First-principles data

[r²SCAN] CuSbS2 (space group R3m, no. 160), under 4 GPa: theoretical band gap E_g = 0.00 eV [measured: CuSbS2 (phase not stated) at ambient pressure: band gap 1.55 eV (300 K, indirect, optical absorption)]